DFT results

| Compound | System | Method | Remark | Computed mean energy of the majority-spin Ti d level in the gap (above the valence band edge) [eV] | Computed bottom of the majority-spin Ti d level in the gap (above the valence band edge) [eV] | Computed top of the majority-spin Ti d level in the gap (above the valence band edge) [eV] | Filling of the majority-spin Ti d level in the gap [%] | Share on Ti of the majority-spin Ti d level in the gap [%] |
|---|---|---|---|---|---|---|---|---|
| C2/m β-Ga2O3 with 8.33% Ti-for-Ga substitution (3.2×10²¹ dopants per cm³) | periodic array of neutral dopants, site beside 6 O, at the undoped r2SCAN lattice, no spin-orbit coupling | TASK on r2SCAN geometries | not checked against measurements | 3.88 | 3.80 | 3.95 | 100 | 89 |